Simulation summary

molybdenum disulfide (MoS2), sulfur-site iodine (I_S) in a sheet, 12.5% I doping / WC (remark: doubtful) / work function φ 4.62 eV
Ce2O2Te in I4/mmm, (101) surface, 3.9 Å film / PBE+D3(BJ) / work function φ 1.87 eV
PbSn4Se5 in I4/mmm, (1 0 0) face, slab thickness = 6.5 Å / PBE / work function φ 4.29 eV
TaSiC2 in P63mc, (10-10) face, slab thickness = 11.1 Å / PBE / work function φ 4.67 eV